DFT results

HfGeSe4 (I41/a), +1.2% uniaxial strain along [100]
functional: PBEsol
lowest zone-center optical phonon frequency (negative if imaginary): 49.95 cm-1

Cd6SSeTe4 (P3m1)
functional: Stillinger-Weber (force field)
lowest zone-center optical phonon frequency (negative if imaginary): 27.95 cm-1

Hf₂AlSi₂ (Immm)
functional: r2SCAN
lowest zone-center optical phonon frequency (negative if imaginary): 93.48 cm-1

InGaAlP₃ (C222₁)
functional: r2SCAN
lowest zone-center optical phonon frequency (negative if imaginary): 76.50 cm-1
Tr(κL)/3 at 300 K: 28.89 W/m-K
directionally averaged lattice thermal conductivity at 300 K without isotope scattering: 29.16 W/m-K

ZrNbC (P-62m)
functional: PET-OMat-S (machine-learned potential)
lowest zone-center optical phonon frequency (negative if imaginary): 84.42 cm-1

Cd2Mg3ZnTe6 (P1)
functional: PBEsol
lowest zone-center optical phonon frequency (negative if imaginary): 32.31 cm-1
average high-frequency dielectric constant: 7.015
directionally averaged long-wavelength refractive index: 2.649

BaPtPb₃ (I4mm)
functional: optB88-vdW
lowest zone-center optical phonon frequency (negative if imaginary): 29.22 cm-1

Rb2AuCuSe2 (C2/m), -1% uniaxial strain along [100]
functional: r2SCAN
lowest zone-center optical phonon frequency (negative if imaginary): 23.99 cm-1
average high-frequency dielectric constant: 4.441
directionally averaged long-wavelength refractive index: 2.107

MoP (P-6m2), +3% biaxial strain in the (11-20) plane, other dimensions held
functional: HSE03
lowest zone-center optical phonon frequency (negative if imaginary): 364.8 cm-1

Ba₂RuZnN (P4/mmm)
functional: HISS+SOC
lowest zone-center optical phonon frequency (negative if imaginary): 26.52 cm-1

HfZrO4 (I-4m2), at 10 GPa
functional: PBEsol
lowest zone-center optical phonon frequency (negative if imaginary): 102.5 cm-1

ordered Mg₀.₂₅Hg₀.₂₅Zn₀.₅S (R3m), (0001) plane strained biaxially by +1.2%
functional: r2SCAN
lowest zone-center optical phonon frequency (negative if imaginary): 29.85 cm-1

BaMnGe (P4/nmm), (100) plane strained biaxially by -1%
functional: PBEsol
remark: doubtful: this method may have relaxed the cell to another structure than the given one
lowest zone-center optical phonon frequency (negative if imaginary): 60.80 cm-1

Ag2SnH6 (Fm-3m)
functional: PBEsol
lowest zone-center optical phonon frequency (negative if imaginary): -1093 cm-1

CsRbSn2O3 (R-3m), -0.8% biaxial strain in the (10-10) plane
functional: PET-OMAD-S (machine-learned potential)
lowest zone-center optical phonon frequency (negative if imaginary): 49.97 cm-1

Nb₄Pt (R-3m)
functional: r2SCAN
lowest zone-center optical phonon frequency (negative if imaginary): 103.7 cm-1